[hybrid DFT (HSE06)] trigonal AlGaN2 in P3m1, trigonal, [11-20] axis strained uniaxially by +1.2%: volume = 10.9 Å^3/atom
[DFT (PBEsol)] tetragonal Hf2Ge in I4/mcm, tetragonal, [001] axis strained uniaxially by +0.5%: volume = 18.8 Å^3/atom
[DFT (r2SCAN)] tetragonal Ba2TaGeO6 in P4/mmm, tetragonal: volume = 13.6 Å^3/atom
[MEAM (force field)] tetragonal Pt4Ni5 in I4/mmm, tetragonal, +0.8% equibiaxial strain in (001): volume = 12.9 Å^3/atom